compound, symmetry, functional, wavelength of the reflectance dip [nm], dip reflectivity R_dip [%]
Al4AuPd2Ni, R-3m, r2SCAN, 650, 38